{"formula": "4H-SiC (P63mc) with a substitutional In concentration of 1.3×10²¹/cm³ (2.78% of C lattice sites)", "case": "periodic neutral impurity centers of 3m symmetry, hexagonal site with a first shell of 4 Si, pristine r2SCAN lattice vectors, non-SOC calculation", "xc": "HSE06 on r2SCAN geometries", "remark": "not checked against measurements; another form is close in energy, and other methods may prefer it", "calculated Δ(EC − EV) on doping for the host-like band edges [eV]": 0.190}
{"formula": "dissociative ionization of gaseous SeHI into SeH + I⁺ + 2 e⁻ by electron impact", "xc": "r2SCAN-D4//ωB97X-D3(BJ)", "remark": "not checked against measurements", "thermodynamic threshold (T = 0 K) [eV]": 12.13}